Calculated properties

Tm2Mn12InSn11 in P-6m2 / r2SCAN meta-GGA (remark: 4f levels left out) / theoretical energy gap: 0.00 eV
InKTe2 in I4/mcm / r2SCAN+rVV10 / formation energy per atom: -0.88 eV per atom
CrAgSe2 in R3m / r2SCAN meta-GGA / theoretical density: 6.23 g/cm³ / decomposition energy (negative if stable): -10 meV/atom / cohesive energy: 3.43 eV per atom
Ta2ZrB6 in P6/mmm, (10-12) surface plane / r2SCAN meta-GGA / specific surface energy: 2.50 J/m^2